DFT results

- intermetallic Ca<sub>5</sub>PdAu<sub>4</sub>, (110)-cut slab, roughly 8 Å in thickness, outermost Au sites occupied by Li: HSEsol density of states within about 0.2 eV of the Fermi energy 0.578 states/eV per atom
- ordered W<sub>0.5</sub>Mo<sub>0.5</sub>Ru<sub>3</sub> (#164), neutral Mo<sub>Ru</sub> center (next to 3 Mo, 8 Ru and 1 W), supercell size: 48 atoms, reference: pure elements: PET-OMAD-S (machine-learned potential) E<sub>f</sub> 0.53 eV
- intermetallic Ti<sub>4</sub>Nb<sub>3</sub> (#11), neutral V<sub>Nb</sub> center (site 1 of 3), in the niobium-rich limit, using a cell of 28 atoms: vdW-DF3-opt1 (remark: doubtful: it includes the strain energy of another functional's geometry) E<sub>f</sub> 2.36 eV
- strontium iron cobalt silicide (SrFeCoSi<sub>2</sub>) (#119), (100) face, 5.9 Å thick film: DFT-r2SCAN density of states within about 0.2 eV of the Fermi energy 0.347 states/eV per atom, spin polarization P close to the Fermi level 15.75 %, highest spin magnetic moment among all atomic sites 2.461 μB
- HgNO<sub>3</sub>I (#62): MACE-MPA-0+D3(BJ) (machine-learned potential) cell volume per atom 19.8 Å3/atom
- RbCuTe3 (C2/c): DFT-r2SCAN formation energy from the elements -0.44 eV/atom
- La2TiIr4Ge3 (P-4m2), neutral La interstitial, 30-atom cell: DFT-r2SCAN (remark: doubtful: the average over energy may be far from the value at the Fermi level itself, and can even change the other way) density of states within about 0.4 eV of the Fermi energy 0.536 states/eV per atom
- Hf2Pd2Te7Cl (C2/m), close pair: MS-PBEl density of states within about 0.4 eV of the Fermi energy 0.403 states/eV per atom
- Ge5C3 (I-42m): GFN1-xTB (tight binding) polycrystalline shear wave velocity 3.647 km/s, θ<sub>D</sub>^el 487.3 K
- MgZn5SSe5 (Cm), neutral Zn vacancy (site 1 of 5), 36-atom cell: r²SCAN0 (remark: doubtful: the k-mesh, or the interpolation on it, may be too coarse) theoretical energy gap between occupied and unoccupied states 0.208 eV
- Hg2Zn2Se3Te (P-4m2), neutral H interstitial, 32-atom cell, from the pure elements: DFT-r2SCAN E<sub>f</sub> 1.47 eV
- (010) monoclinic double perovskite Sr<sub>2</sub>ScNbO<sub>6</sub> surface, 8.5 Å thick film: DFT-HSE06 electron affinity 2.36 eV